First-principles data

Compound, Symmetry, Case, Functional, Remark, Result
As₂Sb₂SeSTe₄, P2/m, -, HSE06+D3(BJ), doubtful: the gap is so narrow that the bands may be crossed or inverted, computed bandgap energy 0.04 eV
TiFe5, F-43m, at 5 GPa, OFR2, -, magnetic moment 1.67 μB per atom
Pd₅Ge, C2/m, -, DFT-PBEsol, -, E_form -0.30 eV per atom
Ti2C, Fd-3m, -, LAK, -, E_form -0.72 eV per atom